Formula  Space group  System  Method  Remark  Result
Rb3NaAuICl2  #6  -  PET-OMAD-S (machine-learned potential)  without LO-TO splitting  highest phonon wavenumber at q = 0 (without LO–TO splitting) 147 cm^-1
ZrAlSe  #129  -  HSE06  -  V/N 20 Å3/atom
pyrochlore Lu2V2O7  #227  +2.4% [110] uniaxial strain  MACE-MPA-0 (machine-learned potential)  -  V/N 11 Å3/atom
Ni3AgN  #221  (001) in-plane biaxial strain of -1.5%  PET-OMat-S (machine-learned potential)  without LO-TO splitting  highest phonon wavenumber at q = 0 (without LO–TO splitting) 533 cm^-1
LaY3Sc4Sb4  #107  -  PBEsol  -  near-Fermi-level density of states (DOS, window half-width ≈ 0.4 eV) 0.956 states/eV per atom; Voigt–Reuss–Hill shear modulus 41.83 GPa; Young's modulus E in the Hill approximation 105.6 GPa; highest phonon frequency at q = 0 for the cell used in the calculation 251.9 cm^-1; mixing energy relative to YScSb and LaScSb in the P4/nmm structure 13.33 meV atom⁻¹; Poisson's ratio from the Hill-averaged bulk and shear moduli 0.262
Pt5Tl  Cmmm  -  LDA  -  heat of formation 0.0 eV/atom
Mg4Zn3In  #123  -  vdW-DF-C09  -  heat of formation 0.0 eV/atom
La2CaNi2  #65  -  PBEsol+DMFT  -  largest persistent d-electron local moment in the paramagnet 0.032 Bohr magnetons; max. d-shell μ_inst 1.000 Bohr magnetons; quasiparticle mass renormalization 1.081